DFT results

With DFT-r2SCAN, we obtain for tetragonal Al$_4$InP$_3$As$_2$ (No. 119) an electron band mass of 0.39 m0.
With WC, we obtain for cubic Ca$_3$SbBr$_3$ (No. 221) an electron band mass of 0.37 m0.
Calculations on MgCdHgSe3 (P3m1) with DFT-PBEsol (remark: doubtful: the gap is so narrow that the bands may be inverted) yield an electron band mass of 0.03 m0.
With WC, we obtain for cubic AuCaSrSb (No. 216) (remark: doubtful) an electron band mass of 0.33 m0.
With DFT-PBEsol, we obtain for monoclinic BiScS$_3$ (No. 11) an electron band mass of 0.71 m0.
With DFT-r2SCAN, we obtain for cubic Ba$_4$Te$_3$O (No. 221) an electron band mass of 0.39 m0.
With DFT-r2SCAN, we obtain for Al4TiSnO10 (Amm2) an electron band mass of 4.34 m0.
Calculations on tetragonal TlCaCsF$_4$ (No. 107) with AK13 yield an electron band mass of 1.06 m0.
With vdW-DF-cx, we obtain for Cd2YAsO6 (R3) an electron band mass of 0.27 m0.
With DFT-PBEsol, we obtain for tetragonal In$_2$S$_2$Se (No. 109) an electron band mass of 0.25 m0.
Calculations on tetragonal Li$_2$K$_2$SeTe (No. 99) with mBEEF yield an electron band mass of 0.33 m0.
With HISS, we obtain for tetragonal GaCd$_2$LiO$_4$ (No. 121) an electron band mass of 0.33 m0.
With r²SCAN+D3(BJ)-ATM, we obtain for trigonal SnAg$_2$F$_6$ (No. 162) an electron band mass of 0.47 m0.
With mBJ, we obtain for orthorhombic BiAgNa$_2$ (No. 63) an electron band mass of 0.21 m0.
With r²SCAN+D3(BJ), we obtain for rhombohedral AgLi$_4$I$_5$ (No. 160) an electron band mass of 0.38 m0.
With DFT-r2SCAN, we obtain for rhombohedral KCsSe (No. 166) an electron band mass of 0.35 m0.
Calculations on Be2CdHgTe4 (I-4) with DFT-PBEsol (remark: doubtful) yield an electron band mass of 0.15 m0.
With DFT-r2SCAN, we obtain for Li2AgBiI6 (R3) an electron band mass of 0.80 m0.
Calculations on rhombohedral Al$_4$ZnCdO$_8$ (No. 160) with DFT-r2SCAN yield an electron band mass of 0.34 m0.
With DFT-PBEsol, we obtain for monoclinic In$_4$SrBaO$_8$ (No. 6) an electron band mass of 0.31 m0.
With LMBJ, we obtain for tetragonal MgK$_2$GeSe$_4$ (No. 121) an electron band mass of 0.71 m0.
With SCAN, we obtain for trigonal Al$_3$PAs$_2$ (No. 156) an electron band mass of 0.32 m0.
Calculations on monoclinic Cd$_3$BeSe$_2$Te$_2$ (No. 5) with TM yield an electron band mass of 0.12 m0.
With SCAN+rVV10, we obtain for monoclinic PtS$_2$O$_8$ (No. 12) (remark: doubtful: it relaxed to a cell whose proportions differ from the given one's by over 8%) an electron band mass of 2.05 m0.
Calculations on rhombohedral MgCd$_6$Te$_7$ (No. 160) with DFT-r2SCAN yield an electron band mass of 0.11 m0.
Calculations on Ba3MgO4 (Pm-3m) with DFT-PBEsol yield an electron band mass of 0.25 m0.
With DFT-r2SCAN, we obtain for BeCdGeS2O2 (No. 5) an electron band mass of 0.27 m0.
Calculations on cubic AlZnIrTi (No. 216) with DFT-r2SCAN yield an electron band mass of 1.29 m0.
With DFT-r2SCAN, we obtain for CsAlSe2 (Ama2) an electron band mass of 0.33 m0.
Calculations on rhombohedral InRbS$_2$ (No. 166) with DFT-HSE06 yield an electron band mass of 0.22 m0.
With DFT-PBEsol, we obtain for NaPSe2 (R-3m) an electron band mass of 0.15 m0.
With DFT-r2SCAN, we obtain for monoclinic ordered PbS$_{0.2}$Se$_{0.8}$ (No. 12) (remark: doubtful) an electron band mass of 0.15 m0.